LAK gives Mg$_2$TaO$_3$ [Immm, no. 71] (on the lattice of Mg2VO3) (remark: doubtful: a missing or small moment may come from starting with too little spin, or none) a mean density of states in a window of roughly ±0.4 eV centred on E$_F$ of 0.295 states/eV per atom.

DFT-PBEsol predicts that La$_9$Co$_2$NiBi$_3$ [P$\bar{3}$m1, no. 164] (-2.4% uniaxial strain along [1-100]) (remark: doubtful: the cells may differ in a second way, such as a distortion that only some of them made, so their differences needn't come from the stated change) has a mean density of states in a window of roughly ±0.4 eV centred on E$_F$ of 0.972 states/eV per atom.

DFT-r2SCAN predicts that HfZrSn$_2$Se$_8$ [P$\bar{1}$, no. 2] (remark: doubtful: the average over energy may be far from the value at the Fermi level itself, and can even change the other way) has a mean density of states in a window of roughly ±0.4 eV centred on E$_F$ of 0.236 states/eV per atom.

DFT-HSE06 predicts that Sc$_2$AsSb [R$\bar{3}$m, no. 166] (P2/m order with 50% unlike pairs) has a mean density of states in a window of roughly ±0.4 eV centred on E$_F$ of 0.123 states/eV per atom.

DFT-HSE06 gives ZrMo$_2$SnSe$_8$ [P2/m, no. 10] (at 4 GPa) a mean density of states in a window of roughly ±0.4 eV centred on E$_F$ of 0.199 states/eV per atom.

vdW-DF3-opt1 gives Hf3Fe2Ni [I4/mmm] (I4/mmm order with 56% unlike pairs) a mean density of states in a window of roughly ±0.4 eV centred on E$_F$ of 0.754 states/eV per atom and an energy relative to the P4/mmm ordering of 1.864 meV/atom.

AM05 predicts that dinickel germanide (Ni$_2$Ge) [Pnma, no. 62] has a mean density of states in a window of roughly ±0.4 eV centred on E$_F$ of 0.467 states/eV per atom.

DFT-HSE06 predicts that Ir4Cu5Al3 [P3m1] has a mean density of states in a window of roughly ±0.4 eV centred on E$_F$ of 0.333 states/eV per atom.

DFT-HSE06 predicts that Sr$_4$Ni$_5$Pd$_3$Sn$_2$Ge$_6$ [Fmm2, no. 42] (on the lattice of Sr4Pd3Au5Sn2Ge6) has a mean density of states in a window of roughly ±0.4 eV centred on E$_F$ of 0.433 states/eV per atom.

v2-sregTM predicts that Ta$_2$MnSe$_4$ [C2/m, no. 12] (spins parallel) has a mean density of states in a window of roughly ±0.4 eV centred on E$_F$ of 0.371 states/eV per atom, a spin polarisation of the electronic states near the Fermi level of 13.11 % and a largest local spin magnetic moment μ$_{spin}$ of 4.043 μ_B.

DFT-r2SCAN predicts that Sc$_3$CoGaAl$_2$SnGe [Ima2, no. 46] has a mean density of states in a window of roughly ±0.4 eV centred on E$_F$ of 0.369 states/eV per atom.

DFT-PBEsol gives Sr6LiMgIn4 [C2/m] (-1.5% uniaxial strain along [100], other dimensions held) a mean density of states in a window of roughly ±0.4 eV centred on E$_F$ of 0.710 states/eV per atom.